Simulation summary

[r2SCAN meta-GGA] radium azide (Ra(N3)2) [C2/m, no. 12]: mean atomic volume = 16.3 Å³ per atom
[r2SCAN meta-GGA] Ba2CrF6 [I4/mmm]: mean atomic volume = 15.5 Å³ per atom
[r2SCAN+U] Fe6O7 [R3, no. 146]: mean atomic volume = 11.9 Å³ per atom
[r2SCAN+rVV10] LuAlSe3 [Pnma, no. 62]: mean atomic volume = 25.6 Å³ per atom